DFT results

An O atom (bonded to 3 Ga and 1 Zn; to 2 Ga and 1 Zn without the defect; 2.88 Å from the defect) at an O vacancy (charge +2; the missing O was bonded to 2 Ga and 1 Zn; nearest metals Zn at 2.2 Å, Ga at 2.4 Å, Ga at 2.9 Å, Zn at 3.3 Å and Ga at 3.3 Å) in non-crystalline Ga-Zn oxide of metal composition Ga:Zn = 5:1 was studied in LAK on r2SCAN geometries (remark: such values missed their lab check; a learned potential made the glass; includes a lasting rearrangement of the glass), where its ¹⁷O quadrupolar coupling constant C_Q equals 5.36 MHz.
An O atom (bonded to 3 In and 1 Zn; 2.96 Å from the defect) at interstitial H (charge -1; as H on metal; nearest metals Zn at 1.8 Å, In at 1.9 Å, Zn at 2.3 Å, Zn at 2.9 Å and In at 3.5 Å) in non-crystalline In-Zn oxide of metal composition In:Zn = 2:1 was studied in LAK on r2SCAN geometries (remark: such values missed their lab check; a learned potential made the glass; usually not the lowest form at this charge), where its ¹⁷O quadrupolar coupling constant C_Q equals 2.87 MHz.
An O atom (bonded to 2 In and 1 Ga; 2.49 Å from the defect) at an O vacancy (charge +2; the missing O was bonded to 1 In and 2 Ga; nearest metals Ga at 2.0 Å, In at 2.1 Å, In at 2.8 Å, Ga at 3.0 Å and Ga at 3.1 Å) in amorphous InGaZnO₄ quenched at 270 K/ps was studied in HSE06 on r2SCAN geometries (remark: such values missed their lab check; a learned potential made the glass), where its ¹⁷O quadrupolar coupling constant C_Q equals 6.09 MHz.
An O atom (bonded to 2 In and 2 Ga; to 2 In and 1 Ga without the defect; 3.39 Å from the defect) at an O vacancy (charge +2; the missing O was bonded to 1 In and 2 Ga; nearest metals In at 2.4 Å, Ga at 2.5 Å, Ga at 2.6 Å, Ga at 2.8 Å and Ga at 3.2 Å) in amorphous In-Ga oxide (In:Ga = 1:2) was studied in LAK on r2SCAN geometries (remark: such values missed their lab check; a learned potential made the glass; includes a lasting rearrangement of the glass), where its ¹⁷O quadrupolar coupling constant C_Q equals -1.89 MHz.
Within LAK on r2SCAN geometries, an O atom (bonded to 3 In and 1 Zn; 3.14 Å from the defect) at interstitial H (charge -1; as a hydroxyl; nearest metals Ga at 2.4 Å, Ga at 2.5 Å, In at 2.6 Å, In at 2.9 Å and Ga at 3.3 Å) in amorphous indium gallium zinc oxide with an atomic ratio of In:Ga:Zn = 3:2:1 (remark: such values missed their lab check; a learned potential made the glass; metals trap two of the electrons, and in HSE06 such forms are almost never as stable as charge +1) is found to have a ¹⁷O quadrupolar coupling constant C_Q of -2.13 MHz.
An O atom (bonded to 2 In and 2 Zn; 3.12 Å from the defect) at an O vacancy (charge 0; the missing O was bonded to 1 In and 3 Zn; nearest metals In at 2.1 Å, Zn at 2.2 Å, Zn at 2.5 Å, Zn at 2.7 Å and Zn at 3.1 Å) in non-crystalline In-Zn oxide of metal composition In:Zn = 1:5 was studied in HSE06 on r2SCAN geometries (remark: such values missed their lab check; a learned potential made the glass; it may ionize in a larger cell), where its ¹⁷O quadrupolar coupling constant C_Q equals 2.91 MHz.
An O atom (bonded to 2 In and 2 Ga; to 3 In and 1 Ga without the defect; 2.17 Å from the defect) at an O vacancy (charge +2; the missing O was bonded to 2 In and 2 Ga; nearest metals Ga at 2.3 Å, In at 2.3 Å, Ga at 2.4 Å, In at 2.6 Å and Ga at 3.4 Å) in non-crystalline In-Ga oxide of metal composition In:Ga = 3:1 was studied in LAK on r2SCAN geometries (remark: such values missed their lab check; a learned potential made the glass; includes a lasting rearrangement of the glass), where its ¹⁷O quadrupolar coupling constant C_Q equals -2.62 MHz.
Within LAK on r2SCAN geometries, an O atom (bonded to 2 Ga and 1 Zn at 1.85 to 1.88 Å) (the higher in coupling of 2 such) in non-crystalline Ga-Zn oxide of metal composition Ga:Zn = 2:1 (defect-free, quenched sample 8) (remark: such values missed their lab check; a learned potential made the glass) is found to have a ¹⁷O quadrupolar coupling constant C_Q of 5.05 MHz.
An O atom (bonded to 1 In and 3 Zn; 3.11 Å from the defect) at an O vacancy (charge 0; the missing O was bonded to 2 In and 1 Zn; nearest metals In at 1.2 Å, In at 2.1 Å, Zn at 2.2 Å, Zn at 3.1 Å and In at 3.4 Å) in non-crystalline In-Zn oxide of metal composition In:Zn = 5:1 was studied in DFT-r2SCAN (remark: such values missed their lab check; a learned potential made the glass), where its ¹⁷O quadrupolar coupling constant C_Q equals -3.48 MHz and its asymmetry η_Q of the quadrupole coupling tensor equals 0.55.
Within LAK on r2SCAN geometries, an O atom (bonded to 2 In and 2 Zn; 3.76 Å from the defect) at an O vacancy (charge +2; the missing O was bonded to 1 In and 2 Zn; nearest metals Zn at 2.0 Å, Zn at 2.1 Å, In at 2.2 Å, Zn at 3.4 Å and Zn at 3.6 Å) in non-crystalline In-Zn oxide of metal composition In:Zn = 1:1 (remark: such values missed their lab check; a learned potential made the glass) is found to have a ¹⁷O quadrupolar coupling constant C_Q of 2.21 MHz.
Within LAK on r2SCAN geometries, an O atom (bonded to 1 In, 1 Ga and 1 Zn; 3.80 Å from the defect) at an O vacancy holding one H (charge +1; as H on metal; the missing O was bonded to 2 In and 1 Ga; nearest metals Ga at 1.8 Å, In at 2.1 Å, In at 2.6 Å, In at 3.2 Å and In at 3.7 Å) in amorphous indium gallium zinc oxide with an atomic ratio of In:Ga:Zn = 3:1:1 (remark: such values missed their lab check; a learned potential made the glass; the sign means little, as η is near 1) is found to have a ¹⁷O quadrupolar coupling constant C_Q of 4.80 MHz.
An O atom (bonded to 1 Ga and 2 Zn; 3.43 Å from the defect) at interstitial H (charge +1; as a hydroxyl; nearest metals Zn at 2.5 Å, Zn at 2.6 Å, Zn at 2.6 Å, Zn at 2.7 Å and Zn at 2.7 Å) in non-crystalline Ga-Zn oxide of metal composition Ga:Zn = 1:5 was studied in DFT-r2SCAN (remark: such values missed their lab check; a learned potential made the glass; includes a lasting rearrangement of the glass), where its ¹⁷O quadrupolar coupling constant C_Q equals 2.48 MHz and its asymmetry η_Q of the quadrupole coupling tensor equals 0.86.
Within DFT-r2SCAN, an O atom (bonded to 3 Ga; 3.28 Å from the defect) at an O vacancy (charge +2; the missing O was bonded to 2 Ga and 1 Zn; nearest metals Zn at 1.5 Å, Ga at 2.1 Å, Ga at 2.9 Å, Zn at 3.1 Å and Ga at 3.3 Å) in amorphous Ga-Zn oxide (Ga:Zn = 1:1) (remark: such values missed their lab check; a learned potential made the glass; includes a lasting rearrangement of the glass) is found to have a ¹⁷O quadrupolar coupling constant C_Q of 5.61 MHz and an asymmetry η_Q of the quadrupole coupling tensor of 0.42.
An O atom (bonded to 3 In; 2.43 Å from the defect) at an O vacancy with one H 2.8 Å away (charge -1; as H on metal; the missing O was bonded to 3 In; the metals nearest to the vacant site are In at 1.9 Å, In at 2.0 Å, In at 2.5 Å, In at 3.1 Å and In at 3.2 Å) in amorphous In-Ga-Zn oxide (In:Ga:Zn = 4:2:3) was studied in LAK on r2SCAN geometries (remark: such values missed their lab check; a learned potential made the glass; metals trap two of the electrons, and in HSE06 such forms are almost never as stable as charge +1), where its ¹⁷O quadrupolar coupling constant C_Q equals 5.48 MHz.
An O atom (bonded to 3 Ga at 1.85 to 2.00 Å) in amorphous In-Ga oxide (In:Ga = 1:5) (defect-free, quenched sample 6) was studied in r2SCAN with semicore states (remark: such values missed their lab check; a learned potential made the glass), where its ¹⁷O quadrupolar coupling constant C_Q equals 5.55 MHz.
Within DFT-r2SCAN, an O atom (bonded to 3 In and 1 Zn; 3.58 Å from the defect) at an O vacancy holding one H (charge -1; as H on metal; the missing O was bonded to 1 In, 1 Ga and 1 Zn; nearest metals In at 1.8 Å, Zn at 2.1 Å, Ga at 2.3 Å, In at 3.2 Å and In at 3.3 Å) in amorphous In-Ga-Zn oxide (In:Ga:Zn = 2:3:1) (remark: such values missed their lab check; a learned potential made the glass; it may ionize in a larger cell; metals trap two of the electrons, and in HSE06 such forms are almost never as stable as charge +1; includes a lasting rearrangement of the glass) is found to have a ¹⁷O quadrupolar coupling constant C_Q of -2.07 MHz and an asymmetry η_Q of the quadrupole coupling tensor of 0.24.